Computed values

α-alumina, chlorine–germanium complex (Cl_{O}–Ge_{Al}), charge -1, spin 1/2, about C1 symmetry, nucleus: O with 4 Al at 1.87 to 1.99 Å, 2.78 Å from the atom with the most spin, mean of 2 alike; PBEsol on HSE06 geometries; isotropic ¹⁷O HFCC -64.0 MHz; electron–nuclear dipolar coupling constant T for ¹⁷O (A∥ = A_iso + 2T) -5.87 MHz; ¹⁷O NQCC 2.24 MHz; spin density integrated over the atom's Voronoi cell 0.054 electrons
monoclinic zirconia, aluminum–carbon complex (Al_{Zr}–C_{O}), charge 0, spin 1/2, on the O site with 3 Zr at a mean 2.09 Å, about C1 symmetry, nucleus: O with 4 Zr at 2.12 to 2.37 Å, 2.84 Å from the atom with the most spin; PBEsol on HSE06 geometries (remark: this charge is never the stable one); isotropic ¹⁷O HFCC -9.09 MHz; electron–nuclear dipolar coupling constant T for ¹⁷O (A∥ = A_iso + 2T) -2.65 MHz; ¹⁷O NQCC -1.06 MHz; spin density integrated over the atom's Voronoi cell 0.021 electrons
baddeleyite-type hafnium oxide, technetium substituting for hafnium, charge +2, spin 1/2, about C1 symmetry, nucleus: O with 1 Tc at 1.82 Å and 2 Hf at 2.24 to 2.25 Å, 1.82 Å from the atom with the most spin; DFT-HSE06; isotropic ¹⁷O HFCC 1.80 MHz; electron–nuclear dipolar coupling constant T for ¹⁷O (A∥ = A_iso + 2T) -12.1 MHz; ¹⁷O NQCC 5.15 MHz; nuclear quadrupole coupling asymmetry η 0.48; spin density integrated over the atom's Voronoi cell 0.022 electrons; p contribution to the site's PAW-sphere spin magnetisation 0.003 electrons